formula & case & functional & remark & result \\
\hline
the gas-phase dissociative ionization e⁻ + OsBr4 → OsBr3⁺ + Br + 2 e⁻ & - & r2SCAN-D4//ωB97X-D3(BJ) & not checked against measurements; a ground state's spin is unsure & thermochemical threshold energy at 0 K 10.95 eV \\
bare Mo(110) & tetrakis(dimethylamido)hafnium adsorbed on a full inhibitor layer of butanal (bound by butanal → C4H7O* + ½ H2; 5.9 per nm²), 1.54 nm² cell & r2SCAN+rVV10 & not checked against measurements & molecular adsorption energy (negative if bound) -0.61 eV \\
ligand substitution [Pt(H$_{2}$O)$_{4}$]²⁺ + C$_{2}$H$_{2}$N$_{3}$⁻ ⇄ [Pt(C$_{2}$H$_{3}$N$_{3}$)(OH)(H$_{2}$O)$_{2}$]⁺ + H$_{2}$O in aqueous medium & ligand, in any protonation state: 1,2,4-triazole & ωB97M-V/SMD//B3LYP-D4 with 12 explicit outer waters plus a DLPNO-CCSD(T) correction found without them & the same calculation in ωB97M-V/SMD missed its lab check; the method's mean absolute error on like measurements is 2.3 log units & log10 of the binding constant at 25 °C 19.1 \\
ZnO & C at the Zn position, defect charge +2, with off-site relaxation of C, no phonon scattering by electrons or holes, mean over crystal directions & PBEsol (partly with r2SCAN force constants) + T-matrix and Boltzmann transport & the same calculation in r2SCAN missed its lab check on dopants that give free carriers; the defect's scattering is probably a little low; rough, as an atom is too loosely held to be harmonic & threshold defect concentration (lowering the lattice thermal conductivity at 300 K by 10%) 1.8e+18 cm⁻³; threshold defect concentration (lowering the lattice thermal conductivity at 300 K by 50%) 3.5e+19 cm⁻³ \\